Compound, Symmetry, System, Theory, Remark, Result
corundum (Al2O3), -, "Mn-on-Al substitution, charge +1, spin 3/2, about C3 symmetry", DD-PBE0 on HSE06 geometries, -, net spin on all the Al atoms 0.03 electrons; net spin on all the Mn atoms 2.99 electrons; net spin on all the O atoms -0.02 electrons
scission of surface-bound CHCHO into surface-bound HCO and CH on Rh(100), -, -, r2SCAN+rVV10//rev-vdW-DF2, not checked against measurements, reaction energy (each species adsorbed separately) -0.77 eV
gaseous SiH2(SH), -, name: dihydrido(sulfanyl)silicon, binary-encounter-Bethe (BEB) theory on Hartree-Fock orbitals with an ωB97M-V threshold, this method missed its lab check, peak total electron-impact ionization cross section 8.32 Å²
"amorphous multicomponent oxide with In, Ga and Zn cations in a mole ratio of 1:4:1", -, "Ga atom (bonded to 4 O; 2.64 Å from the defect) at an O vacancy (charge +2; the missing O was bonded to 1 In and 2 Ga; nearest metals Ga at 2.1 Å, In at 2.1 Å, Ga at 2.6 Å, Ga at 3.0 Å and In at 3.5 Å)", LAK on r2SCAN geometries, such values missed their lab check; a learned potential made the glass, quadrupole coupling C_Q of ⁷¹Ga 27.0 MHz
bond scission HCOOH(a) → HCOO(a) + H(a) on Ru(10-15) with an ethylbenzene adlayer of 1.8 molecules/nm², -, "1.69 nm² cell, PhEt: ethylbenzene", harmonic transition-state theory on rev-vdW-DF2, this method missed its lab check on clean surfaces' barriers; an adsorbed state may be short-lived, log10 of the forward rate constant in s⁻¹ (200 °C) 9.7; log10 of the forward rate constant in s⁻¹ (300 °C) 10.2; log10 of the forward rate constant in s⁻¹ (400 °C) 10.6
monoclinic HfO2, P21/c, "Nb on Hf's site next to Si on Hf's site, charge -1, spin 1, about C1 symmetry, nucleus: Nb with 7 O at 2.10 to 2.31 Å, part of the defect and with the most spin", HSE, not checked against measurements, quadrupole coupling eQVzz/h of ⁹³Nb -59.3 MHz; field-gradient asymmetry η 0.75
third transition state in the aqueous cleavage of the Si-N bond of Si(NH2)2-NH in the ring Si(NH2)2NH(SiH2NH)3 (a cluster model of silicon nitride) by water (helped by H3PO4), -, "3 further explicit waters, etchant at 1 mol/L, associative path; at this point: Si-O forms", B3LYP-D4/C-PCM, -, Si-N distance (bond to the leaving group) 1.757 Å; magnitude of the imaginary frequency 79 cm-1; Si-O distance (forming bond) 2.643 Å; angle between the forming bond and the bond to the leaving group 79 degrees
clean InP(110), -, "etch step *PH2 + *PH → *P + PH3(g) (PH3 forming from PH2 and a neighbouring PH; once the site has reacted with 3 HBr), 1.47 nm² cell", RPBE//r2SCAN+rVV10, not checked against measurements; the initial surface may have a lower form; the reference surface relaxed to a lower form, "reaction energy (to the adsorbed products, before desorption) 0.63 eV"
zircon (ZrSiO4), -, "vacant Si site, net spin 0 μB at charge -2 and 1 μB at charge -3, in a metastable form at charge -3", DD-r2SCAN, one charge is never the lowest (negative U), mass-weighted displacement ΔQ between the charge states (-2/-3) 2.38 amu^½ Å; largest displacement of an atom between the charge states (-2/-3) 0.16 Å
an N vacancy with added O near the interface of Al2O3 on Al0.25Ga0.75N(0001), -, "1.5 Å into the Al0.25Ga0.75N from interface 1, the Ga face, (0001), of Al0.25Ga0.75N against Al2O3", r²SCAN, one site in one model; shallow levels aren't counted, stable charge across the gap of Al0.25Ga0.75N 1 e
dissociation of adsorbed SiH3Cl into SiH3* and Cl* on the Co/Si-terminated (100) surface of CoSi at a Cp precoverage of 1.9 nm⁻², -, 1.56 nm² cell, RPBE//rev-vdW-DF2, not checked against measurements; it may split as it lands, reaction energy (each species adsorbed separately) -0.05 eV
NiCp(NO) adsorbed on Ni/Si-terminated NiSi(111) precovered with 2.6 Si per nm², -, 1.16 nm² cell, rev-vdW-DF2, an adsorbed state may be short-lived, net Bader charge on the adsorbate -1.93 e; work function change on adsorption -0.42 eV; highest harmonic wavenumber of the adsorbate 3158 cm-1
B2H6 on the bare In0.5Ga0.5As(110) surface, -, "coverage 0.69 per nm², intact", r2SCAN+rVV10, this method missed its lab check; the alloy is an ordered stand-in, adsorption energy (negative if bound) -0.34 eV
AlH(CH3)2 adsorbed on the Al/Ru termination of RuAl(110), -, -, r2SCAN+rVV10//rev-vdW-DF2, "the same calculation in rev-vdW-DF2 missed its lab check; some starts fell apart, so it may be short-lived; the slab's lower magnetic state isn't used", "adsorption energy (negative if bound) -3.19 eV; formation energy (against Al(s), CH4(g) and H2(g)) -1.24 eV"
GaP, No. 216, "Ga knock-on, bonded to 4 P, 144-atom cell at 0 K, kicked about 3° off [100], 53° from pointing at a bonded neighbour, on a line that passes 1.8 Å from the P atom 4.2 Å ahead", r2SCAN molecular dynamics, -, greatest kinetic energy of any other atom (after a recoil of 6.91 eV) 0.9 eV; greatest kinetic energy of any other atom (after a recoil of 8.29 eV) 0.8 eV; greatest kinetic energy of any other atom (after a recoil of 9.95 eV) 0.8 eV; greatest kinetic energy of any other atom (after a recoil of 11.9 eV) 0.9 eV; greatest kinetic energy of any other atom (after a recoil of 14.3 eV) 1.0 eV; greatest kinetic energy of any other atom (after a recoil of 17.2 eV) 2.4 eV
diffusion of the pair of substitutional Cl and a vacancy on Ru sites along the coincidence interface of RuAl(110) with Ti-terminated TiN(111), -, "matched at 13:21 surface cells, rotated by 11.3°, TiN strained by 1.7% and -1.2%", RPBE, the same calculation in r2SCAN missed its lab check; an idealized interface, segregation energy from the same defect in bulk RuAl (negative if bound) -2.03 eV
the gas-phase dissociative electron attachment e⁻ + TeF6 → TeF5 + F⁻, -, -, CCSD(T)//ωB97X-D3(BJ), not checked against measurements, thermochemical threshold energy at 0 K 1.22 eV
HF + Al(NH2)2(NH3)(NHAl(NH2)2(NH3)) → AlF(NH2)2(NH3) + Al(NH2)3(NH3) (in water), -, "undissociated molecules at 1 mol/L in pure water, no explicit solvent", LC-ωPBE-D3(BJ)/SMD//B3LYP-D4, checked against only a few measurements; the continuum hydrates HF too weakly, Gibbs energy of reaction at 25 °C -110.7 kJ/mol
cubic Y2O3, No. 206, "Si-on-Y substitution, on the Y site with 6 O neighbours at a mean 2.28 Å, net spin 0 μB at charge -1 and 1 μB at charge -2, in a metastable form at charge -2", HSE, it has rearranged away from the named sites; the host itself traps this carrier about as well, transition level above valence band (-1/-2) 5.61 eV; transition level below conduction band (-1/-2) 0.04 eV
alpha-quartz SiO2, P3221, "Cd on Si's site, charge -1, spin 1/2, about C1 symmetry, nucleus: Si with 4 O at 1.60 to 1.62 Å, 3.51 Å from the atom with the most spin", r2SCAN on HSE06 geometries, the isotropic part lacks core polarization, isotropic ²⁹Si hyperfine coupling a 2.52 MHz; axial ²⁹Si hyperfine coupling b (A∥ = a + 2b) -0.39 MHz
CaF2, Fm-3m, "O on F's site next to interstitial F, in its lowest form at each charge", HSE, the spin is unsure; the supercell may bias an open shell's anisotropy; not checked against measurements, transition level above the valence band top at a hydrostatic volume change of -1.5% (0/-1) 3.883 eV; transition level above the valence band top at a hydrostatic volume change of +1.5% (0/-1) 3.856 eV; transition level above the valence band top at -2% biaxial strain in the (001) plane in the most favourable orientation (0/-1) 3.822 eV; transition level above the valence band top at +2% biaxial strain in the (001) plane in the most favourable orientation (0/-1) 3.721 eV; transition level above the valence band top at -1% strain under uniaxial stress along [110] in the most favourable orientation (0/-1) 3.871 eV; transition level above the valence band top at +1% strain under uniaxial stress along [110] in the most favourable orientation (0/-1) 3.858 eV
GaN, -, "Re-on-Ga substitution, charge +3, spin 1/2, about Cs symmetry, nucleus: Ga with 4 N at 1.91 to 2.09 Å, 3.29 Å from the atom with the most spin", HSE, -, quadrupole coupling eQVzz/h of ⁶⁹Ga 48.9 MHz; field-gradient asymmetry η 0.03; net spin on the atom (in its Voronoi cell) 0.002 electrons
HfF4 (100), -, "reaction Hf* + 4 F* + 2 Htfac(g) → Hf vacancy + HfF2(tfac)2(g) + 2 HF(g) (tfac = trifluoroacetylacetonate) at a top Hf atom (originally bonded to 6 F), 1.52 nm² cell", ωB97M-V//r2SCAN+rVV10, r2SCAN+rVV10 missed its lab check on which materials etch, overall reaction energy per atom removed 2.97 eV
Al(dmap)(CH3) adsorbed on Al-terminated Ni2Al3(10-11), -, dmap: 1-dimethylamino-2-propoxide, rev-vdW-DF2, -, net Bader charge on the adsorbate -0.58 e; work function change on adsorption (one adsorbate per 1.21 nm²) -1.33 eV; highest harmonic wavenumber of the adsorbate 3052 cm-1
a-InGaO (In:Ga = 2:1), -, "Ga atom (bonded to 5 O at 1.86 to 2.01 Å), defect-free, quenched sample 4", r2SCAN with semicore states, such values missed their lab check; a learned potential made the glass, quadrupole coupling C_Q of ⁷¹Ga -17.5 MHz
a-SrTiO3, -, "reaction Sr-O + H2 → Sr-H + H-O of one molecule with one Sr-O bond, at one 2.59 Å bond picked as typical, with the attacked Sr bonded to 7 O, and the leaving O to 1 Ti and 3 Sr at angles of 89°, 97° and 110° to the bond", PBE0-D3(BJ) on r2SCAN+rVV10 geometries, a learned potential made the glass, "calculated gap of the cell at Γ (before the molecule comes) 5.50 eV; calculated gap of the cell at Γ (with the molecule beside it, before it reacts) 5.30 eV"
β-Ga2O3, -, "defect pair of a C-on-O substitution and a Ge-on-Ga substitution, charge 0, spin 1/2, on the Ga site with 4 O at a mean 1.84 Å and the O site with 3 Ga at a mean 1.87 Å, about C1 symmetry, nucleus: Ga with 1 C at 1.93 Å and 5 O at 1.97 to 2.20 Å, 1.93 Å from the atom with the most spin", HSE, the isotropic part lacks core polarization, principal ⁶⁹Ga hyperfine value (smallest in size) -182 MHz; principal ⁶⁹Ga hyperfine value (middle in size) -195 MHz; principal ⁶⁹Ga hyperfine value (largest in size) -197 MHz
CoCl2(a) → CoCl(a) + Cl(a) on Si-terminated CoSi2(111) predosed to a coverage of 5.4 Co atoms/nm², -, 1.12 nm² cell, r2SCAN+rVV10//rev-vdW-DF2, the same calculation in rev-vdW-DF2 missed its lab check on clean surfaces' barriers; may include the slab's own magnetism, reverse activation barrier from the separately adsorbed products 0.22 eV
bare (0001) β-Si3N4, -, "N atom (bonded to 2 C and Si, and to Si of the surface; one of 2 alike) of intact adsorbed SiMe2(NMe2)2, coverage 0.67 per nm²", HSE06 ΔSCF on r2SCAN+rVV10 geometries, "its lab check passed, but had no case like this; the surface is metastable, as it has a lower form; at best metastable, as a reacted form is lower", "core-level N 1s binding energy (from the vacuum level of the adsorbate-free surface, calibrated to one measured line) 405.83 eV; core-level N 1s binding-energy shift (relative to the substrate's own line) 3.17 eV"
reaction CO* → C* + O* on Al/Cu-terminated η2-CuAl(001) (axes b < c < a), -, -, rev-vdW-DF2, the surface itself rearranges, C-O distance in the transition state (breaking bond) 2.03 Å; magnitude of the transition state's imaginary frequency (rigid slab) 268 cm-1; net Bader charge on the adsorbate in the transition state -2.88 e; zero-point correction to the forward barrier -0.04 eV
amorphous Ga-Zn oxide (Ga:Zn = 2:1), -, "Ga atom (bonded to 4 O at 1.81 to 1.87 Å) (the higher in coupling of 2 such), defect-free, quenched sample 7", LAK on r2SCAN geometries, such values missed their lab check; a learned potential made the glass, quadrupole coupling C_Q of ⁷¹Ga 12.3 MHz
"amorphous multicomponent oxide with In, Ga and Zn cations in a mole ratio of 2:1:2", -, "Zn atom (bonded to 4 O; 3.86 Å from the defect) at an O vacancy with one H 2.2 Å away (charge -1; as H on metal; the missing O was bonded to 3 In and 1 Ga; the metals nearest to the vacant site are Ga at 1.6 Å, In at 2.2 Å, In at 2.5 Å, In at 2.5 Å and Ga at 3.4 Å)", LAK on r2SCAN geometries, "such values missed their lab check; a learned potential made the glass; it may ionize in a larger cell; metals trap two of the electrons, and in HSE06 such forms are almost never as stable as charge +1", quadrupole coupling C_Q of ⁶⁷Zn 22.0 MHz